Calculations on a neutral interstitial hydrogen atom in La5Zn3 (P4/mmm) (32-atom supercell, Zn-rich conditions) with MACE-MPA-0 (machine-learned potential) yield an E_form of -0.9 eV. With rev-vdW-DF2, we obtain for a neutral missing tantalum atom (4-fold site) in TaMoS3Te (Pm) (24 atoms per supercell, pure elements as reference) (remark: doubtful: it includes the strain energy of another functional's geometry) an E_form of 3.5 eV. Calculations on a neutral Cr-on-Nb antisite in CrNbCN (P4/mmm) (32-atom cell, from the pure elements) with PBEsol yield an E_form of 1.7 eV. Calculations on a neutral missing vanadium atom in Ti3VWC5 (R3m) (40 atoms per supercell, pure elements as reference) with r2SCAN yield an E_form of 4.8 eV. Calculations on a neutral missing gold atom in Mg4Rh2AuCu (R-3m) (32 atoms per supercell, pure elements as reference) with WC (remark: doubtful: it includes the strain energy of another functional's geometry) yield an E_form of 1.6 eV. With SCAN+rVV10, we obtain for a neutral N vacancy in Ta5NbN3 (R3) (36-atom cell, from the pure elements) (remark: doubtful: it includes the strain energy of another functional's geometry) an E_form of 2.5 eV. With MACE-MPA-0 (machine-learned potential), we obtain for a neutral gallium antisite on the gold site (5-fold site) in Ba2Au3AgGa4 (P-4m2) (30 atoms per supercell, pure elements as reference) an E_form of 0.4 eV. Calculations on a neutral tin antisite on the strontium site in Sr2HfSnO6 (P2_1/c) (40 atoms per supercell, pure elements as reference) with PBEsol yield an E_form of 4.6 eV.